## GaAlAs$_2$ (100) surface (Pmn2$_1$), thickness t = 8.0 Å
DFT-LDA results
conduction band minimum below the vacuum level: 4.32 eV

## Pt$_2$GeSi (010) surface (P2$_1$/m), thickness t = 7.4 Å
MACE-MPA-0 (machine-learned potential) results
surface energy γ: 1.21 J/m^2